DFT results

r²SCAN predicts that CsO6OsW in Imma, No. 74 has a magnetic moment of 0.0 μB per atom.

r²SCAN gives H4NaTi in P4/nbm, No. 125 a magnetic moment of 0.0 μB per atom.

r²SCAN gives Fe3NaPd4 in Pmmm, No. 47 a magnetic moment of 1.4 μB per atom.

r²SCAN predicts that GdPtSi in Pnma, No. 62 has a magnetic moment of 0.0 μB per atom.

GGA-PBE gives MoNaO6Re in P4/nmm, No. 129 a magnetic moment of 0.0 μB per atom.

GGA-PBE predicts that Al3B4Be5 in I-42m, No. 121 has a magnetic moment of 0.0 μB per atom.

r²SCAN predicts that KLaO6Tc2 in Fm-3m, No. 225 has a magnetic moment of 0.0 μB per atom.

r²SCAN predicts that Nb7Rh6 in R-3m, No. 166 has a magnetic moment of 0.0 μB per atom.